Formula  Symmetry  Case  Functional  Remark  Isotropic part of the zinc-67 hyperfine coupling [MHz]  Zn-67 anisotropic HFCC A_dip (A∥ = A_iso + 2A_dip) [MHz]
wurtzite zinc monoxide  #186  H_{i}–N_{O} complex, charge +1, spin 1/2, about Cs symmetry, nucleus: Zn with 3 O at 1.96 to 1.98 Å and 1 N at 1.98 Å, 1.98 Å from the atom with the most spin, mean of 2 alike  r2SCAN on HSE06 geometries  the isotropic part lacks core polarization  -22.8  -2.80